DFT results

Task: estimate the PBEsol result for Ta₃Ru₄Al in P4/mmm, tetragonal.
Answer: formation energy -0.5 eV/atom

Q: What does r2SCAN give for EuGa in C2/m, monoclinic (remark: doubtful: it includes the strain energy of another functional's geometry)?
A: The formation energy is -0.6 eV/atom.